[DFT-LDA] Pb4Hf2TiSnO12 (I4mm) (remark: doubtful: it includes the strain energy of another functional's geometry): E_f = -2.49 eV atom⁻¹
[GGA-PBEsol] C2 Si1 V1 (#156) (remark: without LO-TO splitting): maximum zone-center phonon frequency (no LO-TO splitting) = 799 cm⁻¹
[vdW-DF2] Mg1 Te2 Zn1 (#160), Ag-for-Zn substitution (AgZn) (site 1 of 2), 1 in 8 (remark: doubtful: it includes the strain energy of another functional's geometry): substitutional energy = 1.62 eV
[r2SCAN+rVV10] WNbS3Te (P3m1), neutral W vacancy, 24-atom cell (remark: doubtful): N(E) within ~0.4 eV of EF = 0.755 states/eV per atom
[GGA-PBEsol] Fe3 Mn1 Ni12 (#123): a-axis lattice constant = 3.495 Å, c = 13.97 Å
[GGA-PBE] N2 S1 Si1 Ti1 (#8): ε(0) = 15.8
[r²SCAN] CoAl5 (P2/m): N(E) within ~0.2 eV of EF = 0.352 states/eV per atom
[GGA-PBEsol] BaCa (Pm-3m): calculated band-gap energy = 0.00 eV
[GGA-PBE] C2 Mg2 O3 Se3 (#5), F-for-O substitution (FO) (3-fold site), 1 in 9: substitutional energy = 1.69 eV
[PBE+D3(BJ)] 3R-WS2: ε(0) = 11.8
[GGA-PBEsol] Pb2STe (C2/m): E_f = -0.43 eV atom⁻¹
[r²SCAN] Ca1 Mg1 Mn3 O8 (#8): calculated band-gap energy = 1.92 eV
[EAM (force field)] B19 TiAu (Pmma), (110) surface, 3.6 Å film: surface energy per unit area = 1.34 J/m^2
[DFT-LDA] Al2 Ga2 In1 N5 (#8) (remark: doubtful: it includes the strain energy of another functional's geometry): E_f = -1.00 eV atom⁻¹
[PET-OMAD-S (machine-learned potential)] Pt2Pd2Se4TeS3, sheet: alloy formation energy referenced to the corresponding PtPdSe2S2 and PtPdSe2Te2 sheets = 4.461 meV/atom
[DFT-LDA] Mo1 N4 W3 (#31): N(E) within ~0.4 eV of EF = 0.501 states/eV per atom
[GGA-PBEsol] ZrNb2CN2 (Immm), (010) surface, 6.7 Å film: calculated band-gap energy = 0.00 eV
[GGA-PBEsol] Ba2 O6 Sn1 Zr1 (#87), neutral vacancy on the O sublattice (VO) (site 2 of 2), 30-atom cell, from the pure elements: formation energy = 4.56 eV
[GGA-PBE] SiC7 (P-42m), neutral Si vacancy, under -1% of biaxial strain in the (001) plane, 32-atom cell: calculated widest gap in the density of states around EF = 0.753 eV, calculated HOMO-LUMO gap = 0.000 eV
[r2SCAN+D3(BJ)] WSeTe (P63mc), sheet, 4 layers: cleavage energy Ecl = 0.57 J/m^2
[r2SCAN+rVV10] W2MoS3Se3 (Cm), sheet, 1 layer (remark: doubtful): E_vac − E_CBM = 3.95 eV
[PBE+D3(BJ)] In2 S1 Se1 (#160): calculated band-gap energy = 0.50 eV
[r2SCAN+rVV10] Hf2 O8 Ti1 V1 (#6): maximum local spin moment = 0.975 μB
[GGA-PBE] C1 La1 Li3 Se1 (#156), (11-20) face, 10.1 Å film: average distance from each atom to its closest neighbor = 2.320 Å, film thickness measured between the outermost atomic centers = 10.92 Å, shortest interatomic distance = 2.039 Å
[GGA-PBEsol] La1 Mn1 Si2 (#63), Gd-for-La substitution (GdLa), under -1% of biaxial strain in the (010) plane, 1 in 8: N(E) within ~0.4 eV of EF = 0.510 states/eV per atom, spin polarization around the Fermi energy = -21.72 %, net spin magnetization integrated over the cell = 21.84 μB, maximum local spin moment = 6.969 μB
[SevenNet-l3i5 (machine-learned potential)] In1 N4 Sc1 Y2 (#166) (remark: without LO-TO splitting): maximum zone-center phonon frequency (no LO-TO splitting) = 586 cm⁻¹
[r²SCAN] C2 Mo1 W1 (#187), (11-20) face, 8.7 Å film: average distance from each atom to its closest neighbor = 2.129 Å, film thickness measured between the outermost atomic centers = 7.111 Å, shortest interatomic distance = 2.031 Å
[GGA-PBE] tetragonal SrTiO3 (#140), neutral vacancy on the Ti sublattice (VTi), 30-atom cell: mean radial displacement of the defect's first coordination shell (positive outward) = 0.074 Å, maximum host-atom displacement Δr_max = 0.177 Å
[r2SCAN+D3(BJ)-ATM] Mo1 S1 Se1 (#160), As-for-S substitution (AsS), under -3% of biaxial strain in the (0001) plane (on the ordered crystal's own axes), 1 in 12: substitutional energy = 2.35 eV
[GGA-PBE] Pt1 Si4 Ti3 (#6): N(E) within ~0.4 eV of EF = 0.621 states/eV per atom
[GGA-PBEsol] Cd3 Se4 Zn1 (#8), (0 1 0) face, 4.2 Å film: average distance from each atom to its closest neighbor = 2.469 Å, film thickness measured between the outermost atomic centers = 3.131 Å, shortest interatomic distance = 2.367 Å
[HSE06@PBE] zinc-blende GaAs (F-43m), neutral As-on-Ga antisite, 32-atom cell: calculated widest gap in the density of states around EF = 0.390 eV, calculated HOMO-LUMO gap = 0.390 eV [experiment: undoped GaAs (cubic, F-43m): band gap 1.4 eV (298 K)]